We ran r2SCAN ΔSCF on the H_i defect in BN (boron nitride) (F-43m) (charge -1, atom: N with 4 B at 1.51 to 1.98 Å, 3.2 Å from the defect) (remark: such values missed their lab check) and found that its core-level N 1s binding-energy shift (relative to the perfect crystal) is -2.07 eV, its initial-state part of the N 1s shift (relative to the perfect crystal) is -1.94 eV and its final-state (screening) part of the N 1s shift (relative to the perfect crystal) is -0.13 eV. When the reaction O-H* + GaMe3 → O-GaMe2* + CH4 (first ligand exchange) on hydroxylated β-Ga2O3(010), with 5.8 terminal OH and 5.8 bridging OH per nm² (1.37 nm² cell) is calculated with transition-state theory on HSE06-D3(BJ)//r2SCAN+rVV10 (remark: r2SCAN+rVV10 missed its lab check on barriers), the log10 of the rate constant of crossing the barrier in s⁻¹ (from the adsorbed state, 300 °C) is 6.5 and the log10 of the rate constant of crossing the barrier in s⁻¹ (from the adsorbed state, 400 °C) is 7.5. When a C atom (in C3H9Si; bonded to 3 H and Si; one of 2 alike) of reacted SiMe3Cl (split into C3H9Si (on N and Ti) and Cl (on Ti)) on clean (100)-oriented TiN surface (θ = 0.86 nm⁻²) is calculated with r2SCAN on r2SCAN+rVV10 geometries (remark: other products may be lower), the Bader charge of C (ground state) is -0.76 e, the Bader charge of C (with the core hole, counting its charge) is -1.45 e, the adsorbate's gain of Bader electrons with the core hole (which overstates the charge transfer) is 0.44 and the range of the initial-state C 1s shifts over the like atoms (highest less lowest) is 0.12 eV. When MeSH adsorbed on fluorinated monoclinic HfO2(-111), with 18.3 F per nm² (molecular adsorbate, areal density 0.76 nm⁻²) is calculated with r2SCAN+rVV10 (remark: the surface is metastable, as it has a lower form; a bond of the surface opens), the shortest bond from adsorbate S to surface Hf is 2.92 Å, the largest change in S-C bond length on adsorption is 0.003 Å, the largest change in C-H bond length on adsorption is -0.002 Å and the largest change in S-H bond length on adsorption is 0.001 Å. When the Σ29 (520)[001] coincidence site lattice symmetric tilt boundary in fcc aluminum is calculated with r²SCAN (remark: not checked against measurements), the work of separation is 1.64 J/m². When a P_Si-O_i pair in α-quartz silica (lowest formation energy configuration for each q) is calculated with r²SCAN (remark: the supercell may bias an open shell's anisotropy; not checked against measurements), the slope of the formation energy with tensile biaxial strain in the (001) plane (charge 0) is -19 meV/%, the slope of the formation energy with tensile strain under uniaxial stress along [100] (charge 0, minimum over orientations) is -10 meV/% and the slope of the formation energy with tensile strain under uniaxial stress along [100] (charge 0, maximum over orientations) is -6 meV/%. When Sn on W's site at the 1/2⟨111⟩ 71° mixed dislocation in W (Im-3m) (Burgers vector 1/2⟨111⟩, line along ⟨111⟩, glide plane (110), one defect per 8.2 Å of line) is calculated with PBEsol (remark: the same calculation in r2SCAN missed its lab check), the binding energy to the dislocation (positive if they attract) is 1.28 eV. When the reaction 1/2 S2(g) → S(surface) on S-covered Ru(0001) at a coverage of 11.9 S atoms/nm², starting from the clean surface (0.76 nm^2 surface supercell) is calculated with rev-vdW-DF2//r2SCAN+rVV10 (remark: r2SCAN+rVV10 missed its lab check; a rebuilt layer, which a real surface needn't reach), the mean reaction energy (from zero up to this coverage) is -2.32 eV and the mean reaction energy (from 7.9 per nm² up to this coverage) is -0.94 eV. When the P_i defect in cuprite cuprous oxide is calculated with r²SCAN (remark: this charge state isn't settled), the distance from the P atom to its nearest neighbour, O (charge +1) is 1.65 Å, the distance from the P atom to its nearest neighbour, O (charge 0) is 1.63 Å and the distance from the P atom to its nearest neighbour, Cu (charge -1) is 2.16 Å. When the gas-phase reaction SiMe3(NEt2) + H2O → SiMe2(NEt2)(OH) + CH4 is calculated with transition-state theory on ωB97M(2)//PBE0-D3(BJ) (remark: not checked against measurements; the barrier from the reactants' complex may be much higher), the log10 of the rate per molecule in s⁻¹ under 100 Pa of the co-reactant (200 °C) is -20.0, the log10 of the rate per molecule in s⁻¹ under 100 Pa of the co-reactant (300 °C) is -16.3 and the log10 of the rate per molecule in s⁻¹ under 100 Pa of the co-reactant (400 °C) is -13.7. When the reactant complex of the gas-phase reaction HfCpCl3 + Si(OH)3(Si(OH)3) → Hf(Si(OH)3)CpCl2 + SiCl(OH)3 (singlet; second reactant: a molecular model of an oxygen vacancy, which is an Si-Si bond; surface modeled: silica) is calculated with PBE0-D3(BJ)//ωB97X-D3(BJ) (remark: not checked against measurements), the enthalpy at 298 K relative to the separated reactants is -94.7 kJ/mol. When 4H-SiC(0001), with one H on each top Si atom, after replacing 12.2 H per nm² by F (0.98 nm² cell) is calculated with RPBE//r2SCAN+rVV10 (remark: a rebuilt layer, which a real surface needn't reach; on the hexagonally stacked one of this polytype's two terraces; r2SCAN+rVV10 missed its lab check on level shifts), the shift of the vacuum level from the unmodified surface (against the potential deep in the slab) is 2.11 eV. We ran B2GP-PLYP-D3(BJ)//ωB97X-D3(BJ) on the process CF2ClCF2Cl(g) + e⁻ → CF2ClCFCl(g) + F⁺(g) + 2e⁻ (parent molecule: 1,2-dichlorotetrafluoroethane) (remark: this method's mean absolute error is over its lab check's limit) and found that its thermochemical threshold energy at 0 K is 22.18 eV. We ran PBEsol on interstitial Br diffusion in beta-silicon nitride (path: the lowest for long-range travel along one line, charge +1) (remark: not checked against measurements) and found that its migration barrier is 0.25 eV, its migration volume (positive if pressure raises the barrier) is -1.3 Å³, its slope of the migration barrier with tensile biaxial strain in the (001) plane is 33 meV/%, its slope of the migration barrier with tensile strain under uniaxial stress along [100] (minimum over orientations) is -95 meV/% and its slope of the migration barrier with tensile strain under uniaxial stress along [100] (maximum over orientations) is 99 meV/%. When model 2 of the a-SiO2/a-InGaZnO4 interface with a nearby oxygen vacancy (at a depth of 5.5 Å in amorphous InGaZnO4 from interface 2, with 3 Ga and 1 In nearest neighbors) is calculated with r²SCAN (remark: one site in one model; one charge is only metastable; the glass itself may hold the carrier; not converged with the cell's size; a lower structure may be missing; the same calculation in HSE06 missed its lab check), the transition level above valence band of amorphous InGaZnO4 (+2/0) is 2.48 eV. We ran ωB97X-D3(BJ) on gaseous HfPhCl3 (name: trichloro(phenyl)hafnium) and found that its zero-point energy is 2.569 eV. When SiI3* → SiI2* + I* on Cu(111) is calculated with harmonic transition-state theory on rev-vdW-DF2 (remark: this method missed its lab check on barriers; the path may rise further; only an estimate, as no saddle converged; further bonds break past the saddle), the log10 of the forward rate constant in s⁻¹ (200 °C) is 12.1, the log10 of the forward rate constant in s⁻¹ (300 °C) is 12.1, the log10 of the forward rate constant in s⁻¹ (400 °C) is 12.1 and the log10 of the backward rate constant in s⁻¹ (300 °C, per site at unit coverages) is 9.4. We ran r²SCAN on one H2O molecule incorporated in a-In2O3 (intact or as two OH groups) (at a site beside a void where it rests at charge 0 as two hydroxyls, with O bonded to In at 2.20 Å, In at 2.23 Å, and O bonded to In at 2.20 Å, In at 2.35 Å, In at 2.42 Å, Fermi level at the conduction band minimum, against water vapour) (remark: a learned potential made the glass; not checked against measurements, and a related check on crystals missed; without dispersion; one site in one model) and found that its formation energy (charge 0) is -1.63 eV. When the gas-phase dissociative electron attachment e⁻ + GeH3(iBu) → GeH2(iBu)⁻ + H is calculated with ωB97M-V//ωB97X-D3(BJ) (remark: not checked against measurements), the thermochemical threshold energy at 0 K is 2.03 eV. We ran PBE0-D3(BJ)/SMD//B3LYP-D4 on the aqueous oxidation of the Si-As bond of SiH2(OH)-AsH2 (a cluster model of arsenic-doped silicon) by H2O2 (3 further explicit waters, etchant at 1 mol/L, multistep oxidation) (remark: this method missed its lab check) and found that its Gibbs energy barrier at 25 °C (largest rise from the reactants or any minimum reached first) is 84.1 kJ/mol and its log10 of the Eyring rate per bond in s⁻¹ (25 °C, 1 mol/L of etchant) is -1.9. We ran transition-state theory on HSE06-D3(BJ)//r2SCAN+rVV10 on HfCl4 adsorbed on a full inhibitor layer of butanethiol (bound by BuSH + OH* → C4H9S* + H2O; 2.7 per nm²) on amorphous TiO2 with 4.1 OH per nm² (1.46 nm² cell) (remark: not checked against measurements; one patch of a glass that a learned potential made; with estimated vibrations) and found that its Arrhenius activation energy of molecular desorption (250 °C) is 2.26 eV, its log10 of the rate constant of molecular desorption in s⁻¹ (150 °C) is -9.1, its log10 of the rate constant of molecular desorption in s⁻¹ (250 °C) is -3.9 and its log10 of the rate constant of molecular desorption in s⁻¹ (350 °C) is -0.5. When the reactant complex of the gas-phase abstraction Cu(iPr-amd) + OH → Cu(CH3CH(CH2)NC(CH3)NCH(CH3)CH3) + H2O (doublet; iPr-amd: N,N'-diisopropylacetamidinate) is calculated with ωB97M-V//ωB97X-D3(BJ) (remark: not checked against measurements), the enthalpy at 298 K relative to the separated reactants is -281.5 kJ/mol. When tantalum- and nitrogen-doped tetragonal ZrO2 (space group P42/nmc) with Ta on 6.25% of the cation sites and N on 3.12% of the anion sites (zero stress, one Zr30Ta2O62N2 special quasirandom structure (SQS)) is calculated with r2SCAN+rVV10, the effective coordination number of Ta is 4.5, the mean bond length of Ta is 1.952 Å, the effective coordination number of Zr is 6.6, the mean bond length of Zr is 2.153 Å, the effective coordination number of O is 3.2 and the mean bond length of O is 2.141 Å. When the V_Zn defect in wurtzite zinc oxide (P63mc) (total spin moment of 1 μB in the -1 charge state and 0 μB in the -2 charge state) is calculated with DD-r2SCAN (remark: the carrier changes its orbital on the way; such barriers missed their lab check, and real ones can be far lower), the classical capture barrier from the configuration-coordinate curves (electron capture at charge -1) is 0.13 eV, the Marcus capture barrier (electron capture at charge -1) is 0.22 eV and the Marcus capture barrier (hole capture at charge -2) is 0.16 eV. We ran rev-vdW-DF2 on the acac-release step BH2OC(CH3)(CHC(CH3)(O))* ⟶ acac* + BH2* at the Mo(321) surface (acac: acetylacetonate) (remark: not checked against measurements) and found that its reaction energy (each species adsorbed separately) is -0.85 eV. We ran scalar-relativistic Hartree-Fock on the Sb + Hg system (two neutral atoms in free space) (lowest-energy state found, zero impact parameter, as a function of c.m. collision energy) (remark: not checked against measurements) and found that its distance of closest approach (at 1000 eV) is 0.774 Å and its distance of closest approach (at 3000 eV) is 0.569 Å. When the O + Si system (two neutral atoms in free space) (lowest-energy state found, zero impact parameter, as a function of c.m. collision energy) is calculated with scalar-relativistic ωB97M-V (remark: not checked against measurements), the distance of closest approach (at 1 eV) is 1.132 Å, the distance of closest approach (at 3 eV) is 1.107 Å, the distance of closest approach (at 10 eV) is 1.039 Å, the distance of closest approach (at 30 eV) is 0.924 Å, the distance of closest approach (at 100 eV) is 0.728 Å and the distance of closest approach (at 300 eV) is 0.499 Å. We ran HSE06+rVV10 on r2SCAN+rVV10 geometries on one Ru atom on free-standing intact monolayer h-BN under 4% biaxial tension (remark: not checked against measurements) and found that its barrier to pass through the sheet from where it lands is 4.78 eV. When the gas-phase reaction [SiH2]2 → 2 SiH2 is calculated with ωB97M(2)//PBE0-D3(BJ) (remark: not checked against measurements), the dissociation enthalpy at 298 K is 244.4 kJ/mol. We ran B2GP-PLYP-D3(BJ)//ωB97X-D3(BJ) on gaseous BN (name: boron mononitride) and found that its adiabatic ionization energy is 11.23 eV and its adiabatic electron affinity is 3.03 eV. When the process IrBr2(g) + e⁻ → IrBr(g) + Br⁺(g) + 2e⁻ is calculated with r2SCAN-D4//ωB97X-D3(BJ) (remark: not checked against measurements; includes a large, rough spin-orbit shift), the thermochemical threshold energy at 0 K is 15.49 eV. We ran r2SCAN+rVV10//PBE0-D3(BJ) on the gas-phase reaction CH3NCH2 → CH2N + CH3 and found that its reaction enthalpy at 298 K is 276.0 kJ/mol.